formula; symmetry; system; theory; result
ordered Sn0.4Si0.6; Imm2; -; GGA-PBE; longest Sn bond length in the first coordination shell 2.794 Å
ordered Ge0.5Sn0.5O2; Cmmm; -; GGA-PBEsol; longest Sn bond length in the first coordination shell 2.080 Å
MoS6Sn2; C2/m; +1% uniaxial strain along [100]; rev-vdW-DF2; "longest Sn bond length in the first coordination shell 2.643 Å; average transverse strain -0.340 %"
S5Se3Sn2Ti2; Pm; -2.4% uniaxial strain along [100]; r²SCAN+D3(BJ); "longest Sn bond length in the first coordination shell 2.652 Å; average transverse strain 0.774 %"
Al2Sn2Sr3; Immm; +1.5% biaxial strain in the (001) plane; GGA-PBEsol; "longest Sn bond length in the first coordination shell 2.729 Å; out-of-plane strain ε_⊥ for the (001) orientation -0.710 %"
ordered Sn0.5Ge0.5Se; Pmn21; -; rev-vdW-DF2; longest Sn bond length in the first coordination shell 2.806 Å
SnSi4; Cm; +1% biaxial strain in the (010) plane; GGA-PBE; "longest Sn bond length in the first coordination shell 2.639 Å; out-of-plane strain ε_⊥ for the (010) orientation -0.461 %"
Si2Sn; Imm2; -; GGA-PBE; longest Sn bond length in the first coordination shell 2.627 Å
Ag2PdSn; Pm; -1.5% biaxial strain in the (100) plane; r²SCAN; "longest Sn bond length in the first coordination shell 3.410 Å; out-of-plane strain ε_⊥ for the (100) orientation 2.833 %"
ordered Sn0.25Ge0.75O2; C2/m; -0.5% uniaxial strain along [001]; DFT-LDA; "longest Sn bond length in the first coordination shell 2.020 Å; average transverse strain 0.182 %"
lead tin tetrafluoride; C2221; +1% biaxial strain in the (010) plane; r²SCAN; "longest Sn bond length in the first coordination shell 2.291 Å; out-of-plane strain ε_⊥ for the (010) orientation -0.157 %"
MgO2Sn; P21/m; -1% biaxial strain in the (001) plane; GGA-PBEsol; "longest Sn bond length in the first coordination shell 2.270 Å; out-of-plane strain ε_⊥ for the (001) orientation 0.636 %"
ordered Sn0.1Ge0.8Si0.1; Cm; +1.5% biaxial strain in the (001) plane; GGA-PBEsol; "longest Sn bond length in the first coordination shell 2.654 Å; out-of-plane strain ε_⊥ for the (001) orientation -0.962 %"
HfSnO4; Cmmm; +0.8% biaxial strain in the (001) plane; GGA-PBEsol; "longest Sn bond length in the first coordination shell 2.089 Å; out-of-plane strain ε_⊥ for the (001) orientation -0.506 %"
alpha-SnSe; Pnma; +2.4% biaxial strain in the (100) plane; rev-vdW-DF2; "longest Sn bond length in the first coordination shell 2.844 Å; out-of-plane strain ε_⊥ for the (100) orientation -1.143 %"
SnGeSi2O8; Cmm2; +1.6% biaxial strain in the (100) plane; GGA-PBEsol; "longest Sn bond length in the first coordination shell 2.059 Å; out-of-plane strain ε_⊥ for the (100) orientation -0.615 %"
S2SnZn; Pm; +1% uniaxial strain along [100]; rVV10; "longest Sn bond length in the first coordination shell 2.697 Å; average transverse strain -0.165 %"
ordered CoSn0.5Si0.5; Imm2; -1% biaxial strain in the (100) plane; GGA-PBE; "longest Sn bond length in the first coordination shell 2.678 Å; out-of-plane strain ε_⊥ for the (100) orientation 0.725 %"
ReSe2SnTe2; Pm; at 1.5 GPa; r²SCAN+rVV10; "longest Sn bond length in the first coordination shell 3.036 Å; volumetric change -3.847 %"
ordered Sn0.25Ge0.75Se; C2/m; +1% biaxial strain in the (001) plane; r²SCAN; "longest Sn bond length in the first coordination shell 2.964 Å; out-of-plane strain ε_⊥ for the (001) orientation -0.599 %"
Sr3Ru2SnO9; Cmmm; -1.5% biaxial strain in the (001) plane; GGA-PBE; "longest Sn bond length in the first coordination shell 2.026 Å; out-of-plane strain ε_⊥ for the (001) orientation 0.825 %"
Sn2GeSi3N8; Pm; -3% biaxial strain in the (001) plane; GGA-PBEsol; "longest Sn bond length in the first coordination shell 2.088 Å; out-of-plane strain ε_⊥ for the (001) orientation 2.179 %"
FeNbO6Sn2; Pmm2; -0.8% uniaxial strain along [010]; rev-vdW-DF2; "longest Sn bond length in the first coordination shell 2.665 Å; average transverse strain 0.375 %"
ordered Sn1.5Ge1.5N4; Pm; -2.25% biaxial strain in the (001) plane; GGA-PBEsol; "longest Sn bond length in the first coordination shell 2.114 Å; out-of-plane strain ε_⊥ for the (001) orientation 1.666 %"